First-principles data

Formula & Space group & Case & Method & Result \\
\hline
FeN$_2$ & Pnnm & - & PBEsol+DMFT & largest long-lived d-shell local moment in the paramagnetic state 0.632 Bohr magnetons; largest instantaneous d-electron local moment 1.697 Bohr magnetons; quasiparticle mass enhancement factor m*/m$_b$ 1.794 \\
HNiRb & Cmcm & - & PBEsol+DMFT & largest long-lived d-shell local moment in the paramagnetic state 0.148 Bohr magnetons; largest instantaneous d-electron local moment 0.884 Bohr magnetons; quasiparticle mass enhancement factor m*/m$_b$ 1.611 \\
CaRhZn$_5$ & P4/mmm & - & PBEsol+DMFT & largest long-lived d-shell local moment in the paramagnetic state 0.028 Bohr magnetons; largest instantaneous d-electron local moment 0.925 Bohr magnetons; quasiparticle mass enhancement factor m*/m$_b$ 1.016 \\
Ti2RuNiAl2 & P-6m2 & - & PBEsol+DMFT & largest long-lived d-shell local moment in the paramagnetic state 0.196 Bohr magnetons; largest instantaneous d-electron local moment 1.614 Bohr magnetons; quasiparticle mass enhancement factor m*/m$_b$ 1.228 \\
hcp Ti & - & - & PBEsol+DMFT & largest long-lived d-shell local moment in the paramagnetic state 0.119 Bohr magnetons; largest instantaneous d-electron local moment 1.677 Bohr magnetons; quasiparticle mass enhancement factor m*/m$_b$ 1.205 \\
ScTiAu2 & P4/mmm & - & PBEsol+DMFT & largest long-lived d-shell local moment in the paramagnetic state 0.814 Bohr magnetons; largest instantaneous d-electron local moment 1.805 Bohr magnetons; quasiparticle mass enhancement factor m*/m$_b$ 1.594 \\
CoNiPt$_2$ & C2/m & - & PBEsol+DMFT & largest long-lived d-shell local moment in the paramagnetic state 1.646 Bohr magnetons; largest instantaneous d-electron local moment 1.910 Bohr magnetons; quasiparticle mass enhancement factor m*/m$_b$ 3.620 \\
InO$_2$V & R$\bar{3}$m & strained +1.5% in shear between [0001] and [1$\bar{1}$00] & PBEsol+DMFT & largest long-lived d-shell local moment in the paramagnetic state 1.902 Bohr magnetons; largest instantaneous d-electron local moment 2.136 Bohr magnetons \\
Co$_3$Pt & Pm$\bar{3}$m & - & PBEsol+DMFT & largest long-lived d-shell local moment in the paramagnetic state 0.904 Bohr magnetons; largest instantaneous d-electron local moment 1.670 Bohr magnetons; quasiparticle mass enhancement factor m*/m$_b$ 2.374 \\
F$_6$NiPb$_2$ & P$\bar{3}$ & - & PBEsol+DMFT & largest long-lived d-shell local moment in the paramagnetic state 1.934 Bohr magnetons; largest instantaneous d-electron local moment 1.951 Bohr magnetons \\
MnO$_3$Si & R$\bar{3}$ & (0001) in-plane biaxial strain of +1.6%, no out-of-plane cell relaxation & PBEsol+DMFT & largest long-lived d-shell local moment in the paramagnetic state 4.855 Bohr magnetons; largest instantaneous d-electron local moment 4.869 Bohr magnetons \\
CaRu2SiGe & I4mm & - & PBEsol+DMFT & largest long-lived d-shell local moment in the paramagnetic state 0.041 Bohr magnetons; largest instantaneous d-electron local moment 1.414 Bohr magnetons; quasiparticle mass enhancement factor m*/m$_b$ 1.111 \\
O$_2$PbV & R$\bar{3}$m & -1% uniaxial strain parallel to [11$\bar{2}$0] & PBEsol+DMFT & largest long-lived d-shell local moment in the paramagnetic state 1.948 Bohr magnetons; largest instantaneous d-electron local moment 2.161 Bohr magnetons \\
MgMoZn$_2$ & P4/mmm & - & PBEsol+DMFT & largest long-lived d-shell local moment in the paramagnetic state 0.136 Bohr magnetons; largest instantaneous d-electron local moment 1.744 Bohr magnetons; quasiparticle mass enhancement factor m*/m$_b$ 1.094 \\
CaFe$_2$I$_6$ & C2/m & lattice fixed to that of PbFe$_2$I$_6$ & PBEsol+DMFT & largest long-lived d-shell local moment in the paramagnetic state 3.890 Bohr magnetons; largest instantaneous d-electron local moment 3.905 Bohr magnetons \\
Al$_2$Ru$_7$ & P$\bar{3}$m1 & - & PBEsol+DMFT & largest long-lived d-shell local moment in the paramagnetic state 0.897 Bohr magnetons; largest instantaneous d-electron local moment 1.759 Bohr magnetons; quasiparticle mass enhancement factor m*/m$_b$ 1.680 \\
HfTiSi2 & Pmn21 & - & PBEsol+DMFT & largest long-lived d-shell local moment in the paramagnetic state 0.087 Bohr magnetons; largest instantaneous d-electron local moment 1.630 Bohr magnetons; quasiparticle mass enhancement factor m*/m$_b$ 1.082 \\
Mn$_2$TaV & Cmmm & - & PBEsol+DMFT & largest long-lived d-shell local moment in the paramagnetic state 0.111 Bohr magnetons; largest instantaneous d-electron local moment 1.847 Bohr magnetons; quasiparticle mass enhancement factor m*/m$_b$ 1.224 \\
Pt$_4$Ru & R$\bar{3}$m & - & PBEsol+DMFT & largest long-lived d-shell local moment in the paramagnetic state 0.218 Bohr magnetons; largest instantaneous d-electron local moment 1.608 Bohr magnetons; quasiparticle mass enhancement factor m*/m$_b$ 1.066 \\
CoSiTi & P$\bar{6}$2m & - & PBEsol+DMFT & largest long-lived d-shell local moment in the paramagnetic state 0.173 Bohr magnetons; largest instantaneous d-electron local moment 1.608 Bohr magnetons; quasiparticle mass enhancement factor m*/m$_b$ 1.292 \\
NTaTi & P$\bar{3}$m1 & - & PBEsol+DMFT & largest long-lived d-shell local moment in the paramagnetic state 0.000 Bohr magnetons; largest instantaneous d-electron local moment 1.483 Bohr magnetons; quasiparticle mass enhancement factor m*/m$_b$ 1.072 \\
CrFeCoGaC & Pmmm & - & PBEsol+DMFT & largest long-lived d-shell local moment in the paramagnetic state 1.214 Bohr magnetons; largest instantaneous d-electron local moment 2.212 Bohr magnetons; quasiparticle mass enhancement factor m*/m$_b$ 2.514 \\
Fe$_2$MnNZn & P4/mmm & - & PBEsol+DMFT & largest long-lived d-shell local moment in the paramagnetic state 2.981 Bohr magnetons; largest instantaneous d-electron local moment 3.272 Bohr magnetons \\
N$_5$RuTa$_2$V$_2$ & P3m1 & - & PBEsol+DMFT & largest long-lived d-shell local moment in the paramagnetic state 0.390 Bohr magnetons; largest instantaneous d-electron local moment 1.729 Bohr magnetons; quasiparticle mass enhancement factor m*/m$_b$ 1.279 \\
AlGaN$_2$Ti$_4$ & P$\bar{6}$m2 & - & PBEsol+DMFT & largest long-lived d-shell local moment in the paramagnetic state 0.092 Bohr magnetons; largest instantaneous d-electron local moment 1.554 Bohr magnetons; quasiparticle mass enhancement factor m*/m$_b$ 1.169 \\
LiRh$_2$Ti & P4/mmm & - & PBEsol+DMFT & largest long-lived d-shell local moment in the paramagnetic state 0.078 Bohr magnetons; largest instantaneous d-electron local moment 1.545 Bohr magnetons; quasiparticle mass enhancement factor m*/m$_b$ 1.120 \\
D022 VPd3 & I4/mmm & - & PBEsol+DMFT & largest long-lived d-shell local moment in the paramagnetic state 1.063 Bohr magnetons; largest instantaneous d-electron local moment 2.211 Bohr magnetons; quasiparticle mass enhancement factor m*/m$_b$ 1.817 \\
PdGeS4 & P2/m & at 4 GPa & PBEsol+DMFT & largest long-lived d-shell local moment in the paramagnetic state 0.034 Bohr magnetons; largest instantaneous d-electron local moment 0.995 Bohr magnetons; quasiparticle mass enhancement factor m*/m$_b$ 1.015 \\
Fe4Pd3Pt & C222 & - & PBEsol+DMFT & largest long-lived d-shell local moment in the paramagnetic state 2.769 Bohr magnetons; largest instantaneous d-electron local moment 2.921 Bohr magnetons \\
HfTi2Fe3Al6 & Imm2 & - & PBEsol+DMFT & largest long-lived d-shell local moment in the paramagnetic state 0.102 Bohr magnetons; largest instantaneous d-electron local moment 1.752 Bohr magnetons \\
beta1-Ni$_3$Si & - & - & PBEsol+DMFT & largest long-lived d-shell local moment in the paramagnetic state 0.074 Bohr magnetons; largest instantaneous d-electron local moment 1.002 Bohr magnetons; quasiparticle mass enhancement factor m*/m$_b$ 1.479 \\
CoPdZr$_4$ & P4/mmm & lattice fixed to that of Ti$_4$CoPd & PBEsol+DMFT & largest long-lived d-shell local moment in the paramagnetic state 0.249 Bohr magnetons; largest instantaneous d-electron local moment 1.417 Bohr magnetons; quasiparticle mass enhancement factor m*/m$_b$ 1.134 \\